DFT results

excess Rh atom in non-crystalline TiSi2O6, q = +2, ensemble mean over amorphous models, lowest-energy site in each; r2SCAN meta-GGA (remark: this method missed its lab check; a learned potential made the glass); distance from Rh to its nearest atom: 1.99 Å